Calculations on V_O containing one H in amorphous In_1Ga_1Mg_1O_x (charge +1, with H bonded to In at 1.82 Å, Mg at 2.04 Å, In at 2.45 Å, and 2.42 Å from the nearest O) with DFT-r2SCAN (remark: a learned potential made the glass; this method's wavenumbers just missed their lab check) yield a highest H vibrational frequency in the harmonic approximation of 1547 cm⁻¹ and a QTAIM charge of H of -0.54 e.

Calculations on H_i in amorphous SnO₂ (charge: -1, H–Sn bond: 1.71 Å, nearest O to H: 2.68 Å) with DFT-r2SCAN (remark: a learned potential made the glass; this method's wavenumbers just missed their lab check) yield a highest H vibrational frequency in the harmonic approximation of 1916 cm⁻¹ and a QTAIM charge of H of -0.29 e.